{"compound": "Ba4In2Te2S5", "space_group": "P4/mbm", "system": "(001) surface, ending in half a plane of Te over In", "method": "r2SCAN+rVV10", "filled surface states above valence top [eV]": 0.54, "empty surface states below conduction bottom [eV]": 0.22, "tensile surface stress averaged over directions [N/m]": 0.1}
{"compound": "BaCoTeO6 (001) surface", "space_group": "C2, #5", "system": "terminated by a half layer of Ba over 3 O", "method": "r2SCAN+U", "filled surface states above valence top [eV]": 0.11, "tensile surface stress averaged over directions [N/m]": -0.5}
{"compound": "Bi12SiO20 (110) surface", "space_group": "I23, #197", "system": "terminated by Bi over 3 O", "method": "r²SCAN", "filled surface states above valence top [eV]": 0.11, "tensile surface stress averaged over directions [N/m]": 0.1}
{"compound": "ZnFe2(SeO3)4 (010) surface", "space_group": "Pc, #7", "system": "terminated by 2 O over Se", "method": "r2SCAN+U", "filled surface states above valence top [eV]": 0.69, "tensile surface stress averaged over directions [N/m]": 0.1}
{"compound": "LaInTeO6", "space_group": "P312", "system": "(11-22) surface, ending in O over O", "method": "r²SCAN", "filled surface states above valence top [eV]": 0.66, "empty surface states below conduction bottom [eV]": 0.21, "tensile surface stress averaged over directions [N/m]": 0.9}
{"compound": "CrTiMoO6 (110) surface", "space_group": "P42nm, #102", "system": "terminated by 3 O over Cr2Ti2Mo2O6", "method": "r2SCAN+U", "filled surface states above valence top [eV]": 0.38, "tensile surface stress averaged over directions [N/m]": 1.1}
{"compound": "Ba3Mn2O8 (0001) surface", "space_group": "R-3m, #166", "system": "terminated by Ba over 3 O", "method": "r2SCAN+U", "filled surface states above valence top [eV]": 0.25, "tensile surface stress averaged over directions [N/m]": 0.6}
{"compound": "mullite-type Bi2Ga4O9 (100) surface", "system": "terminated by Bi over GaO", "method": "r²SCAN", "filled surface states above valence top [eV]": 0.59, "tensile surface stress averaged over directions [N/m]": -0.3}